DFT results

Q: What does r2SCAN meta-GGA give for PtTi7O16 in P-42m?
A: The density is 4.73 g/cm³, the energy above competing phases is 52 meV/atom and the cohesive energy is 6.43 eV/atom.

Task: estimate the r2SCAN+rVV10 result for the (0001) face of RbLa2InGeTe2 in P6_3/mmc.
Answer: surface energy 0.50 J/m2

Q: What does vdW-DF-cx give for HgP2 in P6_3/mmc?
A: The magnetic moment is 0.00 μB/atom.

Q: What does PET-OMat, by classical dynamics give for CoNiBeSi in F-43m (temperature: 1600)?
A: The mean linear thermal expansion from 300 K to 1600 K in dynamics under a universal potential is 15.1 10⁻⁶/K.